## HfO2/SiO2 on Si0.75Ge0.25(001) strained to Si, O atom (bonded to 2 Si at 1.63 to 1.65 Å with an angle of 137°; 2.5 Å from the defect's centre; at the Si0.75Ge0.25/SiO2 interface at the channel's lower face) at interstitial H (charge -1; 1.3 Å into the amorphous SiO2 from the Si0.75Ge0.25/SiO2 interface at the channel's lower face) in a stack
hybrid DFT (HSE06) results
remark: one small model of the interface; the alloy is an ordered stand-in
intrinsic-atomic-orbital (IAO) charge of O (ground state): -0.90 e

## RuCp2 adsorbed on GaN(10-10), with one OH on each top Ga and one H on each top N, coverage 1.01 per nm², intact
rev-vdW-DF2//r2SCAN+rVV10 results
remark: not checked against measurements
adsorption energy (negative if bound): -0.47 eV